{"formula": "Ba4Ca2FeRuSe12", "sg": "#12", "xc": "SOGGA", "remark": "doubtful: it includes the strain energy of another functional's geometry", "energy of mixing ΔE_mix (reference states: Ba2CaRuSe6 and Ba2CaFeSe6, both in space group I4/m) [meV atom⁻¹]": -4.179}